First-principles data

Within DFT-PBE, Sr$_{3}$Ir$_{4}$Sb$_{4}$ in No. 217 is found to have a net magnetization of 0.00 Bohr magnetons per atom.
Within DFT-r2SCAN, BaGa$_{3}$Sn in No. 107 is found to have a calculated electronic band gap of 0.00 eV.
Within DFT-PBEsol, Li$_{2}$ZnAl in No. 216 is found to have a room-temperature resistivity of 6.0 μΩ-cm.
silver(I) chromate in No. 62 was studied in DD-r2SCANH with spin-orbit coupling, where its energy by which the lowest direct gap exceeds the band gap with the DD-r2SCANH functional equals 0.12 eV.